crystal; space group; case; method; remark; result
Zr2N2Se; P63/mmc, hexagonal; calculated at 300 K; DFT-r2SCAN; -; "lattice thermal conductivity (a) 21 W/(m K); lattice thermal conductivity (b) 21 W/(m K); lattice thermal conductivity (c) 12 W/(m K)"
CoCr(BO3)2; R-3, rhombohedral; calculated at 300 K; r2SCAN+U; -; "lattice thermal conductivity (a) 49 W/(m K); lattice thermal conductivity (b) 49 W/(m K); lattice thermal conductivity (c) 42 W/(m K)"
Ba3NiNb2O9; P-3m1; -; r2SCAN+U; -; "highest mode slope 6.2 cm-1/GPa; highest mode Gruneisen parameter 1.19; least Gruneisen parameter of modes from 50 cm-1 0.5; bulk modulus 150 GPa"
SrGa4; I4/mmm, tetragonal; -; DFT-r2SCAN; -; "plasma energy (a) 5.5 eV; plasma energy (c) 2.9 eV"
Co3CrSe4; P-43m, cubic; -; r2SCAN+U and HSE06; -; "elastic constant (C44) 16.3 GPa; elastic constant (C55) 18.1 GPa; elastic constant (C66) 19.5 GPa; elastic constant (C15) -0.6 GPa; elastic constant (C25) -3.4 GPa; elastic constant (C35) -1.5 GPa"
NaCrGe2O6; C2/c, monoclinic; -; DFT-HSE06; -; "electronic permittivity 3.41; refractive index 1.85; birefringence 0.029; reflectance below the gap 0.089; electronic polarisability 12.2 Å³ per formula unit"
BaCuScTeSe2; Cmcm, orthorhombic; -; HSE06+SOC; -; "undoped Seebeck coefficient (a, 600 K) 142 μV/K; undoped Seebeck coefficient (a, 900 K) 58 μV/K; undoped Seebeck coefficient (b, 600 K) -389 μV/K; undoped Seebeck coefficient (b, 900 K) -349 μV/K; undoped Seebeck coefficient (c, 600 K) 448 μV/K; undoped Seebeck coefficient (c, 900 K) 335 μV/K"
AgSCN; C2/c; holes; HSE06+SOC; -; "Seebeck coefficient at 300 K (doping 1e+18 per cm³) 569 μV/K; Seebeck coefficient at 300 K (doping 1e+19 per cm³) 371 μV/K; Seebeck coefficient at 300 K (doping 1e+20 per cm³) 182 μV/K; Seebeck coefficient at 300 K (doping 1e+21 per cm³) 47 μV/K"
InSbSe3; Cmc21, orthorhombic; holes; r2SCAN+SOC; The undoped crystal's own electrons and holes change the coefficient by 10 μV/K or more up to 10¹⁸ per cm³ at 600 K and up to 10¹⁹ at 900 K, and the second set's often at heavier doping and lower temperature too. Those values, of which some even have their sign reversed, hang on the gap, and on giving electrons and holes the same relaxation time. r2SCAN usually makes a gap too narrow. HSE06 gives these bands a gap of 0.58 eV; "highest power factor over relaxation time (300 K) 11 ×10¹⁰ W/(m K² s); highest power factor over relaxation time (600 K) 29 ×10¹⁰ W/(m K² s); highest power factor over relaxation time (900 K) 43 ×10¹⁰ W/(m K² s)"
Ca5Mo2N7; P-1, triclinic; holes; HSE06+SOC; -; "Seebeck coefficient at 900 K (doping 1e+18 per cm³) 714 μV/K; Seebeck coefficient at 900 K (doping 1e+19 per cm³) 516 μV/K; Seebeck coefficient at 900 K (doping 1e+20 per cm³) 316 μV/K; Seebeck coefficient at 900 K (doping 1e+21 per cm³) 100 μV/K"
GeTe2F12; Pnnm, orthorhombic; -; r2SCAN+rVV10; -; "rms displacement along one axis at 298 K (Ge) 0.123 Å; rms displacement along one axis at 298 K (Te) 0.134 Å; rms displacement along one axis at 298 K (F) 0.169 Å"
ordered Cd0.75Zn0.25Te; I-42m, tetragonal; -; HSE06+SOC; -; undoped carriers of each sign (900 K) 2.2e+15 per cm³